1. K3SF (#221): DSH theoretical energy gap 4.68 eV
2. MgCd2Sc6Al3 (#12): HSE06 theoretical energy gap 0.00 eV
3. Na3CrI6 (P-31c): PBE0 theoretical energy gap 2.87 eV
4. InGaAl2P2SbAs (Cm): PBE0 theoretical energy gap 1.26 eV